Computed values

[LAK + Landauer transport] N solute at the Σ13(431)[-111] symmetric tilt grain boundary of fcc Cu, interstitial occupancy, solute areal density of 1.02×10¹⁴ cm⁻² (remark: the same calculation in r2SCAN missed its lab check on pure metals' clean boundaries; the solute changed the boundary's structure; may not be converged): specific resistance added to the clean boundary's = 0.123 fΩ m², specific resistance = 0.270 fΩ m², mean electron reflection probability = 23.8 %, Landauer conductance per area = 0.8811 ×10¹⁵ S/m²
[PBEsol + Landauer transport] Sn substituting for Al at the Σ3 (112)[1-10] symmetric tilt grain boundary in CsCl-type NiAl, 1.24 solute atoms per nm² (remark: the same calculation in r2SCAN missed its lab check on pure metals' clean boundaries; may not be converged): specific resistance added to the clean boundary's = 0.021 fΩ m², specific resistance = 0.302 fΩ m², mean electron reflection probability = 24.1 %, Landauer conductance per area = 0.7979 ×10¹⁵ S/m²